At the DFT-PBE level, manganese substituting for scandium (Mn_{Sc}) in BiScO3 (R3c, No. 161) (1 of 6 replaced) shows a net spin moment of the cell of 4 μB and a largest spin moment on one atom of 3.153 μB.
At the DFT-r2SCAN level, silver substituting for germanium (Ag_{Ge}) in alpha-PbO2-type GeO2 (Pbcn, No. 60) (1 of 8 replaced) shows a net spin moment of the cell of 1 μB and a largest spin moment on one atom of 0.364 μB.
According to DFT-PBEsol, the neutral nitrogen vacancy (V_{N}) (site 1 of 6) in GaAl2N3 (Cm, No. 8) (supercell size: 36 atoms) (remark: doubtful) has a net spin moment of the cell of 0.483 μB and a largest spin moment on one atom of 0.058 μB.
According to r²SCAN+D3(BJ), the neutral zinc vacancy (V_{Zn}) (site 3 of 5) in CdZn5S6 (P3m1, No. 156) (supercell size: 36 atoms) (remark: doubtful: the moment doesn't fit the electron count, so bands are partly filled on this k-mesh) has a net spin moment of the cell of 0.875 μB and a largest spin moment on one atom of 0.094 μB.